Simulation summary

With rSCAN, we obtain for SrLaPt2P2 (space group P-3m1) a D(E) averaged from about 0.2 eV below to about 0.2 eV above E_F of 0.196 states/eV per atom.

With HSE, we obtain for Be4TeSe3 (space group Amm2) a calculated band gap of 3.12 eV.

Calculations on Hf2ZrNi4Sb4 (space group I-42m) with r²SCAN yield an effective mass of electrons of 1.18 mₑ.

Calculations on Li2Nb2Se3S (space group P3m1) with r2SCAN0+SOC yield a calculated smallest direct gap of 2.083 eV.

With GGA-PBEsol, we obtain for ordered SrS0.8Se0.2 (space group C2/m) (remark: doubtful) an effective mass of electrons of 0.39 mₑ.

Calculations on YNbGa (space group P4/nmm) with PET-MAD-S 1.6 (machine-learned potential) yield a c11 of 90.84 GPa, a c12 of 90.82 GPa, a c13 of 41.37 GPa, a c33 of 89.24 GPa and a c44 of 40.30 GPa.

Calculations on TaCu2In (space group Fm-3m) with HSE yield a lowest q = 0 optical phonon frequency ν_opt (minus sign if imaginary) of 140.3 1/cm.

Calculations on LaYSbC2 (space group I4mm) with vdW-DF2 yield a mean atomic volume of 23.8 Å^3/atom.

With HSE, we obtain for Sc4ZrO4 (space group I4/m) (in the Sc4ZrN4 lattice) a D(E) averaged from about 0.2 eV below to about 0.2 eV above E_F of 0.385 states/eV per atom.

Calculations on K2CuBr (space group Cmcm) with SG4 (remark: without LO-TO splitting) yield a highest optical phonon frequency at Γ of 242 1/cm.

Calculations on NbHgI4 (space group C2/m) with LDA (remark: doubtful: it relaxed to a cell whose proportions differ from the given one's by over 8%; without LO-TO splitting) yield a highest optical phonon frequency at Γ of 222 1/cm.

Calculations on Sr2GeO4 (space group I4/mmm) with GGA-PBEsol (remark: without LO-TO splitting) yield a highest optical phonon frequency at Γ of 602 1/cm.